Ba2SnPoO6 (space group R-3)
functional: r2SCANh
energy of formation: -2.19 eV/atom

orthorhombic Bi2Li3O2F5 (space group Cmc21, No. 36)
functional: DD-r2SCANH with spin-orbit coupling
calculated band gap: 5.79 eV